Computed values

## amorphous indium gallium zinc oxide with an atomic ratio of In:Ga:Zn = 2:1:1, O atom (bonded to 2 In and 1 Ga; 2.04 Å from the defect) at interstitial H (charge -1; as a hydroxyl; nearest metals Ga at 2.4 Å, In at 2.5 Å, In at 2.6 Å, Zn at 2.7 Å and In at 3.0 Å)
r2SCAN meta-GGA results
remark: not checked against measurements; a learned potential made the glass; it may ionize in a larger cell; metals trap two of the electrons, and in HSE06 such forms are almost never as stable as charge +1; without the cell's charged background, about 0.2 eV higher per unit of positive charge; with the core hole its sign may differ
initial-state ΔBE(O 1s) vs. the O mean in the defect-free film: -0.20 eV
initial-state O 1s core-level shift (CLS) from the same atom's binding energy in the pristine structure: -0.36 eV

## hydroxylated monoclinic ZrO2(-111), with 4.5 bridging OH per nm², reaction Ru(tmm)(CO)3 → Ru(tmm)(CO)2* + CO (Ru(tmm)(CO)3 = tricarbonyl(trimethylenemethane)ruthenium) at a full inhibitor layer of 3-hexyne (bound by hexyne + H* → C6H11*; 3.0 per nm²), less one molecule per cell,, 1.33 nm² cell
r2SCAN+rVV10 results
remark: an unconfirmed saddle; the reference layer relaxed to a lower form
interatomic distance between the reacting ruthenium and oxygen atoms at the transition state: 2.65 Å
interatomic distance between the reacting ruthenium and carbon atoms at the transition state: 2.87 Å

## the aqueous cleavage of the Si-N bond of Si(NH2)F2-NH2 (a cluster model of silicon nitride) by HF, 3 further explicit waters, etchant at 1 mol/L, associative path
ωB97M-V/C-PCM//B3LYP-D4 results
remark: this method missed its lab check
relative Gibbs energy of intermediate 3 (adduct, 25 °C, separated reactants = 0): -47.9 kJ/mol
relative Gibbs energy of TS4 (Si-F bond forming, 25 °C, separated reactants = 0): -18.2 kJ/mol
relative Gibbs energy of intermediate 4 (adduct, 25 °C, separated reactants taken as zero): -108.9 kJ/mol
relative free energy ΔG of the Si–N bond-breaking transition state TS5 at 25 °C (separated reactants taken as zero): -59.1 kJ/mol
Gibbs free energy of the product complex relative to the separated reactants at 25 °C: -76.0 kJ/mol

## Hf in place of one Pd atom 3.9 Å below the Pd(100) surface
r2SCAN+rVV10 on rescaled rev-vdW-DF2 geometries results
remark: the same calculation in rev-vdW-DF2 missed its lab check on pure metals
formation energy of substitutional Hf on the Pd site (referenced to the elemental solids): -4.31 eV

## Mg-decorated Σ3(112)/[1-10] STGB in fcc-Cu, dopant on Cu site, 3.19 dopant atoms/nm²
PBEsol + Landauer transport results
remark: the same calculation in r2SCAN missed its lab check on pure metals' clean boundaries; may not be converged
segregation-induced change in GB specific resistance: 0.045 fΩ m²
RA product: 0.149 fΩ m²
1 − T̄ (T̄ = mean electron transmission probability): 14.4 %
Landauer conductance divided by cross-sectional area: 0.9659 ×10¹⁵ S/m²

## orthorhombic PtSi [Pnma], freestanding 0.6 nm thick membrane with (001) surface orientation, made, 8 atomic layers, Si termination top and bottom, bulk-truncated d_12(Si–Pt) = 0.66 Å
r2SCAN meta-GGA results
geometry-optimised interlayer separation (layers 1 and 2 from the top): 0.931 Å
geometry-optimised interlayer separation (layers 2 and 3 from the top): 0.270 Å
geometry-optimised interlayer separation (layers 3 and 4 from the top): 0.598 Å

## rock salt-type AlN:Ca,Ta (16.7% Ca, 8.33% Ta, relative to all cations), fully relaxed, single Al36Ca8Ta4N48 SQS
r2SCAN+rVV10 results
effective coordination number of aluminum: 5.2
average first-shell bond length of Al: 2.033 Å
effective coordination number of tantalum: 5.7
average first-shell bond length of Ta: 2.080 Å
effective coordination number of calcium: 5.8
average first-shell bond length of Ca: 2.300 Å

## Sr5Ti4O13 (Ruddlesden-Popper), (001) film at -2% biaxial strain, space group Ccce, the ideal Ruddlesden-Popper cell's axes a ≤ b
PBEsol on r2SCAN+rVV10 geometries results
remark: not checked against measurements
average BEC of O along a: -3.21 e
average Z*_bb(O): -3.21 e
avg. O Born effective charge (BEC, cc component): -2.90 e

## dissociation of adsorbed cyclo[CH2CH2CH2CHCH] into cyclo[CH2CH2CHCHCH]* and H* on Ir(211)
rev-vdW-DF2 results
remark: this method missed its lab check
activation energy from the adsorbed reactant: 0.23 eV
apparent activation energy relative to the gas-phase reactant: -1.97 eV

## a-HfO2 on monolayer WSe2, O atom (bonded to 1 H at 0.97 Å and 1 Hf at 1.92 Å with an angle of 131°; 1.2 Å into the amorphous HfO2 from the interface) in a stack
r2SCAN ΔSCF on HSE06+D3(BJ) geometries results
remark: atoms' shifts narrowly missed their lab check; one small model of the interface
O 1s chemical shift from the average binding energy in the bulk-like region of the amorphous HfO2: -0.13 eV

## amorphous InGaZnO4 (a-InGaZnO4), O atom (bonded to 2 In, 1 Ga and 1 Zn; to 2 In and 1 Ga without the defect; 3.04 Å from the defect) at interstitial H (charge -1; as a hydroxyl; nearest metals Ga at 2.5 Å, Ga at 2.5 Å, Zn at 2.6 Å, Zn at 3.0 Å and In at 3.3 Å)
HSE06 on r2SCAN geometries results
remark: such values missed their lab check; a learned potential made the glass; it may ionize in a larger cell; metals trap two of the electrons, and in HSE06 such forms are almost never as stable as charge +1; includes a lasting rearrangement of the glass
¹⁷O QCC (C_Q): -4.12 MHz

## β-Si3N4, H at an interstitial site, ground-state structure at each charge state q
DD-r2SCAN results
remark: not checked against measurements
(+1/-1) CTL above the VBM: 3.91 eV
pressure coefficient of ε(+1/-1) − E_V: 7 meV/GPa
pressure coefficient of E_C − ε(+1/-1): 7 meV/GPa

## the reaction Al(CH3)3* → Al(CH3)2* + CH3* on Al-terminated θ-CuAl2(001) precovered with 21.9 Cu per nm², 1.46 nm² cell
RPBE//rev-vdW-DF2 results
remark: this method puts whole depositions too far uphill; the surface itself rearranges; the layer rearranges into a lower form than its reference; an adsorbed state may be short-lived; the layer has a lower arrangement that the search missed; the layer is metastable; the products may have a lower form, or attract
reaction energy at infinite separation of the adsorbed species: 0.78 eV

## La-doped wurtzite GaN with La on 16.7% of cation sites, (0001) film, in-plane biaxial strain 0%, a single quasi-random Ga40La8N48 configuration
r2SCAN+rVV10 results
remark: not checked against measurements
unit-cell edge length a: 3.313 Å
c-axis length: 5.331 Å

## W65O35 (amorphous), melt-quenched, frozen ions
r2SCAN + Kubo-Greenwood on PBEsol geometries results
remark: this method missed its lab check on glasses; its elements have begun to separate, so it may depend on the cell's size; not fully relaxed; a learned potential made the glass
residual resistivity: 257 μΩ·cm

## hcp Ru(0001) with 7.9 Ti atoms per nm², deposited at random and annealed, mean of 2 samples, 101 Å² surface cell
PBEsol + Boltzmann transport results
remark: the same calculation in r2SCAN missed its lab check; the added atoms have clustered; the samples are probably one ordered structure
non-specularity 1 − p of electron scattering (0 if specular): 0.740
excess resistivity × film thickness per surface, thick-film limit: 5.32 μΩ cm nm